compound & symmetry & case & functional & result & lab value \\
\hline
cubic K$_2$TiBr$_6$ & Fm$\bar{3}$m, #225 & - & r2SCAN+rVV10 & ρ 3.71 g/cc; decomposition energy (negative if stable) 7 meV per atom; crystal binding energy relative to isolated atoms 3.40 eV/atom & - \\
tetragonal CsInO$_2$ & I$\bar{4}$2d, #122 & - & DFT-r2SCAN & ρ 5.51 g/cc & - \\
ErMgZn2 & Fm-3m & - & DFT-r2SCAN & ρ 7.06 g/cc; DOS at the Fermi level 0.32 per eV per atom & - \\
rhombohedral LiLa$_2$FeO$_6$ & R$\bar{3}$, #148 & - & DFT-r2SCAN & ρ 6.46 g/cc; decomposition energy (negative if stable) -73 meV per atom; crystal binding energy relative to isolated atoms 5.89 eV/atom & - \\
Cs2NaPbBr2Cl4 & I4/mmm & - & DFT-r2SCAN & ρ 3.94 g/cc; decomposition energy (negative if stable) 50 meV per atom; crystal binding energy relative to isolated atoms 3.00 eV/atom; DOS at the Fermi level 0.50 per eV per atom & - \\
Na3VSeS3 & Cc & - & r2SCAN+rVV10 & ρ 2.76 g/cc; decomposition energy (negative if stable) 17 meV per atom; crystal binding energy relative to isolated atoms 3.72 eV/atom & - \\
SrCu2O4 & Fmmm & - & DFT-r2SCAN & ρ 4.75 g/cc; decomposition energy (negative if stable) 24 meV per atom; crystal binding energy relative to isolated atoms 4.44 eV/atom & - \\
monoclinic AgHg$_2$Te$_2$I & Cm, #8 & - & DFT-r2SCAN & ρ 6.88 g/cc; decomposition energy (negative if stable) 16 meV per atom; crystal binding energy relative to isolated atoms 1.83 eV/atom & - \\
KSnAs3O6 & R3 & - & DFT-r2SCAN & ρ 3.05 g/cc; decomposition energy (negative if stable) 93 meV per atom; crystal binding energy relative to isolated atoms 4.11 eV/atom & - \\
cinnabar HgTe & - & - & DFT-r2SCAN & ρ 8.32 g/cc; decomposition energy (negative if stable) 34 meV per atom; crystal binding energy relative to isolated atoms 1.53 eV/atom & HgTe (F-43m): cohesive energy 1.6 eV per atom (298 K); HgTe (coloradoite, F-43m): density 8.09 g/cm³ (calculated from X-ray cell) \\
orthorhombic LiCaCd & Cmcm, #63 & - & DFT-r2SCAN & ρ 3.54 g/cc; decomposition energy (negative if stable) -10 meV per atom; crystal binding energy relative to isolated atoms 1.84 eV/atom; DOS at the Fermi level 0.51 per eV per atom & - \\
trigonal Cs$_2$PtAu & P$\bar{3}$m1, #164 & - & r2SCAN+rVV10 & ρ 7.48 g/cc; decomposition energy (negative if stable) 41 meV per atom; crystal binding energy relative to isolated atoms 3.08 eV/atom; DOS at the Fermi level 0.09 per eV per atom & - \\
trigonal Li$_2$NbN$_2$ & P$\bar{3}$m1, #164 & - & DFT-r2SCAN & ρ 4.82 g/cc; crystal binding energy relative to isolated atoms 4.80 eV/atom; DOS at the Fermi level 0.30 per eV per atom & - \\
Ti2InB2 & P63/mmc & - & r2SCAN+rVV10 & ρ 6.02 g/cc; decomposition energy (negative if stable) -22 meV per atom; crystal binding energy relative to isolated atoms 5.83 eV/atom; DOS at the Fermi level 0.29 per eV per atom & - \\
triclinic RbI$_2$ & P$\bar{1}$, #2 & - & DFT-r2SCAN & ρ 3.88 g/cc; decomposition energy (negative if stable) 46 meV per atom; crystal binding energy relative to isolated atoms 2.22 eV/atom & - \\
orthorhombic Lu$_2$NiSn$_6$ & Cmmm, #65 & - & DFT-r2SCAN & ρ 8.86 g/cc; decomposition energy (negative if stable) -5 meV per atom; crystal binding energy relative to isolated atoms 4.05 eV/atom; DOS at the Fermi level 0.31 per eV per atom & - \\
α-YSF & P4/nmm, #129 & - & optB86b-vdW & ρ 4.82 g/cc; decomposition energy (negative if stable) -34 meV per atom & density 4.79 g/cm³ (tetragonal PbFCl type, X-ray density) \\
triclinic W$_2$Mn$_2$Al$_{11}$ & P$\bar{1}$, #2 & - & DFT-r2SCAN & ρ 5.79 g/cc; decomposition energy (negative if stable) 65 meV per atom; crystal binding energy relative to isolated atoms 4.29 eV/atom; DOS at the Fermi level 0.15 per eV per atom & - \\
rhombohedral Li$_6$MgBr$_6$Cl$_2$ & R3m, #160 & - & DFT-r2SCAN & ρ 3.24 g/cc; crystal binding energy relative to isolated atoms 3.26 eV/atom & - \\
KInC4 & P6/mmm & - & r2SCAN+rVV10 & ρ 3.07 g/cc; decomposition energy (negative if stable) -10 meV per atom; crystal binding energy relative to isolated atoms 5.84 eV/atom; DOS at the Fermi level 0.30 per eV per atom & - \\
monoclinic LiLu(CN$_2$)$_2$ & C2/m, #12 & - & DFT-r2SCAN & ρ 4.44 g/cc; decomposition energy (negative if stable) 7 meV per atom; crystal binding energy relative to isolated atoms 5.90 eV/atom & - \\
HfOBr & P4/nmm & no spin & r2SCAN+rVV10 & ρ 8.43 g/cc; crystal binding energy relative to isolated atoms 5.88 eV/atom; DOS at the Fermi level 0.825 per eV per atom & - \\
rhombohedral Ti$_5$C$_2$N$_3$ & R$\bar{3}$m, #166 & - & DFT-r2SCAN & ρ 5.21 g/cc; decomposition energy (negative if stable) 6 meV per atom; crystal binding energy relative to isolated atoms 6.89 eV/atom; DOS at the Fermi level 0.34 per eV per atom & - \\
orthorhombic Be$_4$SbI$_5$ & Pmm2, #25 & - & r2SCAN+rVV10 & ρ 4.70 g/cc; decomposition energy (negative if stable) 91 meV per atom; crystal binding energy relative to isolated atoms 2.96 eV/atom & - \\